DFT results

Compound & Space group & Method & ΔHf [eV per atom] \\
\hline
MnNi₃Te₂Se₂ & Cmm2, orthorhombic & PBEsol & -0.26 \\